Simulation summary

Within optB88-vdW, In3Al2Sb3As2 [Cm, no. 8] ((001) biaxial strain, ε = -1%) (remark: doubtful: the gap is so narrow that the bands may be crossed or inverted) is found to have a calculated smallest direct gap of 0.123 eV.
Li3PSe4 (lithium tetraselenophosphate) [Pmn21, no. 31] ((010) biaxial strain, ε = -0.8%) was studied in DFT-HSE06, where its lattice constant a equals 8.121 Å, its lattice constant b equals 6.981 Å, its lattice constant c equals 6.492 Å, its density equals 3.318 g/cm³, its mean distance to the nearest neighbour equals 2.318 Å and its shortest distance from P to its first shell of neighbours equals 2.203 Å.
Zr3TaPt4Pd8 [I4/mmm, no. 139] was studied in GAM, where its density of states within about 0.4 eV of the Fermi level equals 0.924 states/eV per atom.
Within DFT-PBEsol, Rb2O (rubidium oxide) [Pnma, no. 62] is found to have a density of 4.405 g/cm³, a mean distance to the nearest neighbour of 2.738 Å, a lattice constant a of 7.060 Å, a lattice constant b of 4.598 Å, a lattice constant c of 8.683 Å and a mean distance from the Rb site to its first shell of neighbours of 2.866 Å. In the lab, Rb2O (cubic, Fm-3m) shows a density of 4 g/cm³ (298 K).
C2H6I5SeTa [Cmc21, no. 36] was studied in HSE06+D3(BJ), where its electron effective mass equals 1.82 m_e.
Within DFT-PBEsol, Pb2GeS4 [P21/m] is found to have a calculated band gap of 1.29 eV. When Pb2GeS4 (α, monoclinic, P21/c) is measured, the band gap is 2.29 eV.
Within DFT-PBEsol, ordered Ge0.875Si0.125 [P-4m2, no. 115] (+2% axial strain along [100] at fixed cross-section) is found to have a lowest optical phonon at the zone centre (negative if imaginary) of 67.19 cm⁻¹.
Within MACE-MPA-0+D3(BJ) (machine-learned potential), Zr2SOH2Br2 [Pm, no. 6] (under +3.6% shear between [100] and [010]) is found to have an energy relative to the unstrained cell of 4.465 meV/atom and a shear stress of 2.341 GPa.
Within DFT-PBEsol, Fe3Pd3Pt2 [Pmmm] (on the lattice of Fe3Pd3Ni2) is found to have a density of states within about 0.2 eV of the Fermi level of 0.782 states/eV per atom, a spin polarisation near the Fermi level of -36.96 %, a largest spin moment on one atom of 3.023 μB, a magnetocrystalline anisotropy (positive for an easy axis) of 0.524 meV/atom, a magnetocrystalline anisotropy per volume (positive for an easy axis) of 6.719 MJ/m³ and an orbital moment of the most magnetic element of 0.069 μB.
Within r²SCAN+SOC, CuNi [Pmma] is found to have a density of states within about 0.2 eV of the Fermi level of 1.077 states/eV per atom.
Within rev-vdW-DF2, Pt2S3 (platinum sesquisulfide) [R-3m, no. 166] (at 1.5 GPa) is found to have a density of states within about 0.2 eV of the Fermi level of 0.249 states/eV per atom.
La2CdSi2 [C2/m, no. 12] was studied in DFT-r2SCAN, where its formation energy equals -0.64 eV/atom.